Computed values

compound & space group & case & functional & remark & result & measured \\
\hline
hexagonal Cs$_{3}$PoSe & P$\bar{6}$, #174 & As-for-Po substitution (As$_\text{Po}$) (site 2 of 2), 1/6 substitution & r2SCAN meta-GGA & doubtful & largest spin moment on one atom 0.777 μB & - \\
Cd5ZnS6 & Pm & neutral Cd interstitial, 24-atom cell, from the pure elements & MACE-MPA-0 (machine-learned potential) & - & formation energy 2.42 eV & - \\
orthorhombic Co$_{2}$Mn(0 0 1) & Cmcm, #63 & d$_{slab}$ = 3.9 Å & r2SCAN meta-GGA & doubtful & surface energy 1.10 J/m2 & - \\
BaO8Cl2 & Fddd & neutral H interstitial, 44-atom cell & SCAN+rVV10 & - & net spin moment of the cell 1 μB; largest spin moment on one atom 0.479 μB & - \\
monoclinic Al$_{8}$MoW$_{2}$ & C2/m, #12 & Hg-for-Al substitution (Hg$_\text{Al}$) (next to 7 Al and 5 W), 1/24 substitution & DFT-LDA & doubtful: the average over energy may be far from the value at the Fermi level itself, and can even change the other way & density of states within about 0.4 eV of the Fermi level 0.246 states/eV per atom & - \\
Mg2SiO4 & Fddd & - & HSEsol & - & calculated widest gap near the Fermi level 5.876 eV; calculated gap between filled and empty levels 5.876 eV & Mg2SiO4 (forsterite, Pnma): band gap 8.4 eV (single crystal) \\
cubic AgAuMg$_{2}$ & Fm$\bar{3}$m, #225 & Li-for-Mg substitution (Li$_\text{Mg}$), 1/16 substitution & r2SCAN+SOC & doubtful: it includes the strain energy of another functional's geometry & substitution energy 0.11 eV & - \\
orthorhombic MoNb$_{2}$Se$_{8}$W & Pmm2, #25 & - & HSE06+D3(BJ) & - & density of states within about 0.4 eV of the Fermi level 0.344 states/eV per atom; energy of mixing from NbMoSe4 and NbWSe4 in the Pmma structure -0.049 meV/atom & - \\
tetragonal As$_{2}$CoLa & P4/nmm, #129 & - & PET-OMat-S (machine-learned potential) & - & volume 20.4 Å³/atom & - \\
V3Mo2Rh & P4/mmm & (101) surface, 5.7 Å film & DFT (PBEsol) & - & surface energy 3.15 J/m2 & - \\
tetragonal Fe$_{2}$Ge$_{2}$Th & I4/mmm, #139 & neutral vacancy on the Th sublattice (V$_\text{Th}$), 25-atom simulation cell, with respect to the elemental phases & SevenNet-0 (machine-learned potential) & - & formation energy 3.44 eV & - \\
orthorhombic Au$_{3}$Mg$_{8}$Sn$_{2}$(1 1 0) & Cmmm, #65 & d$_{slab}$ = 7.6 Å & MACE-MPA-0 (machine-learned potential) & - & surface energy 0.55 J/m2 & - \\
hexagonal ZrO & P-62m & - & SCAN+rVV10 & - & calculated band gap 0.00 eV & - \\
CdPSe2S & C2/m & - & HSE06+D3 & - & calculated smallest direct gap 2.820 eV & - \\
Mn5Co6Si & Immm & neutral Si-on-Mn antisite (site 1 of 3), 24-atom cell, from the pure elements & r2SCAN meta-GGA & - & formation energy -1.02 eV & - \\
tetragonal Cr$_{4}$Mo$_{2}$TaV & P$\bar{4}$m2, #115 & - & r2SCAN+rVV10 & - & density of states within about 0.4 eV of the Fermi level 0.597 states/eV per atom & - \\